DFT results

When an O atom (bonded to 2 In and 1 Ga; 3.04 Å from the defect) at an O vacancy (charge 0; the missing O was bonded to 3 In and 1 Zn; nearest metals Zn at 1.7 Å, In at 1.8 Å, In at 2.6 Å, In at 3.1 Å and In at 3.3 Å) in amorphous InGaZnO4 quenched at 3 K/ps is calculated with LAK on r²SCAN geometries (remark: such values missed their lab check; a learned potential made the glass), the ¹⁷O quadrupolar coupling constant C_Q is 5.59 MHz. We ran LAK on r²SCAN geometries on an O atom (bonded to 2 Ga and 1 Zn; 2.58 Å from the defect) at an O vacancy holding one H (charge +1; as H on metal; the missing O was bonded to 3 Ga; nearest metals Ga at 1.8 Å, Ga at 2.2 Å, Ga at 2.4 Å, Ga at 3.3 Å and Ga at 3.5 Å) in gallium zinc oxide (amorphous, 5 Ga per 1 Zn) (remark: such values missed their lab check; a learned potential made the glass) and found that its ¹⁷O quadrupolar coupling constant C_Q is 4.00 MHz. We ran r²SCAN on an O atom (bonded to 2 Ga and 1 Zn; 3.10 Å from the defect) at an O vacancy holding one H (charge -1; as H on metal; the missing O was bonded to 2 Ga and 1 Zn; nearest metals Zn at 1.2 Å, Ga at 1.8 Å, Ga at 2.2 Å, Zn at 3.1 Å and Zn at 3.6 Å) in amorphous phase of In-Ga-Zn-O with 1:3:2 cation stoichiometry (remark: such values missed their lab check; a learned potential made the glass; metals trap two of the electrons, and in HSE06 such forms are almost never as stable as charge +1; includes a lasting rearrangement of the glass) and found that its ¹⁷O quadrupolar coupling constant C_Q is 4.04 MHz and its asymmetry parameter η of the electric field gradient tensor is 0.12. We ran HSE06 on r²SCAN geometries on an O atom (bonded to 2 Ga and 1 Zn at 1.83 to 1.99 Å) in amorphous Ga-Zn oxide (Ga:Zn = 1:2) (defect-free, quenched sample 2) (remark: such values missed their lab check; a learned potential made the glass) and found that its ¹⁷O quadrupolar coupling constant C_Q is 4.55 MHz. We ran LAK on r²SCAN geometries on an O atom (bonded to 3 In at 2.07 to 2.17 Å) in In2O3 in the amorphous phase (defect-free, quenched sample 1) (remark: such values missed their lab check; a learned potential made the glass) and found that its ¹⁷O quadrupolar coupling constant C_Q is 5.55 MHz. When an O atom (bonded to 3 In and 1 Zn; 2.68 Å from the defect) at an O vacancy holding one H (charge +1; as H on metal; the missing O was bonded to 2 In and 2 Zn; nearest metals Zn at 1.8 Å, In at 2.1 Å, In at 2.5 Å, Zn at 2.6 Å and In at 3.1 Å) in amorphous In-Ga-Zn oxide (In:Ga:Zn = 3:1:2) is calculated with LAK on r²SCAN geometries (remark: such values missed their lab check; a learned potential made the glass), the ¹⁷O quadrupolar coupling constant C_Q is -2.37 MHz. We ran HSE06 on r²SCAN geometries on an O atom (bonded to 2 In and 1 Zn; 3.69 Å from the defect) at an O vacancy holding one H (charge -1; as H on metal; the missing O was bonded to 2 In and 2 Zn; nearest metals In at 1.7 Å, Zn at 1.9 Å, Zn at 2.0 Å, Zn at 2.6 Å and Zn at 3.3 Å) in amorphous phase of In-Ga-Zn-O with 1:1:2 cation stoichiometry (remark: such values missed their lab check; a learned potential made the glass; it may ionize in a larger cell; metals trap two of the electrons, and in HSE06 such forms are almost never as stable as charge +1; includes a lasting rearrangement of the glass; the sign means little, as η is near 1) and found that its ¹⁷O quadrupolar coupling constant C_Q is -3.06 MHz. When an O atom (bonded to 2 Ga and 2 Zn; 3.75 Å from the defect) at interstitial H (charge -1; as a hydroxyl; nearest metals In at 2.6 Å, In at 2.7 Å, In at 2.8 Å, In at 2.8 Å and Zn at 3.1 Å) in amorphous phase of In-Ga-Zn-O with 4:2:3 cation stoichiometry is calculated with LAK on r²SCAN geometries (remark: such values missed their lab check; a learned potential made the glass; it may ionize in a larger cell; metals trap two of the electrons, and in HSE06 such forms are almost never as stable as charge +1; includes a lasting rearrangement of the glass), the ¹⁷O quadrupolar coupling constant C_Q is -2.31 MHz. When an O atom (bonded to 3 In and 1 Zn; 3.35 Å from the defect) at an O vacancy (charge 0; the missing O was bonded to 2 In, 1 Ga and 1 Zn; nearest metals Zn at 1.4 Å, In at 2.3 Å, In at 2.4 Å, Ga at 2.4 Å and Zn at 3.5 Å) in amorphous phase of In-Ga-Zn-O with 2:1:1 cation stoichiometry is calculated with LAK on r²SCAN geometries (remark: such values missed their lab check; a learned potential made the glass; it may ionize in a larger cell; the sign means little, as η is near 1), the ¹⁷O quadrupolar coupling constant C_Q is 2.34 MHz. When an O atom (bonded to 1 In, 2 Ga and 1 Zn; 2.32 Å from the defect) at interstitial H (charge -1; as H on metal; nearest metals Ga at 1.6 Å, In at 1.9 Å, Ga at 2.7 Å, Zn at 3.1 Å and Ga at 3.2 Å) in amorphous phase of In-Ga-Zn-O with 2:2:1 cation stoichiometry is calculated with r²SCAN (remark: such values missed their lab check; a learned potential made the glass; usually not the lowest form at this charge), the ¹⁷O quadrupolar coupling constant C_Q is -2.63 MHz and the asymmetry parameter η of the electric field gradient tensor is 0.81. When an O atom (bonded to 3 In and 1 Ga at 1.87 to 2.33 Å) in indium gallium oxide (amorphous, 2 In per 1 Ga) (defect-free, quenched sample 1) is calculated with r²SCAN with semicore states (remark: such values missed their lab check; a learned potential made the glass), the ¹⁷O quadrupolar coupling constant C_Q is 2.79 MHz. When an O atom (bonded to 4 In; 3.31 Å from the defect) at interstitial H (charge -1; as a hydroxyl; nearest metals In at 2.6 Å, In at 2.6 Å, In at 2.6 Å, In at 2.7 Å and In at 3.4 Å) in amorphous phase of In-Ga-Zn-O with 10:1:1 cation stoichiometry is calculated with HSE06 on r²SCAN geometries (remark: such values missed their lab check; a learned potential made the glass; it may ionize in a larger cell; metals trap two of the electrons, and in HSE06 such forms are almost never as stable as charge +1), the ¹⁷O quadrupolar coupling constant C_Q is 2.58 MHz.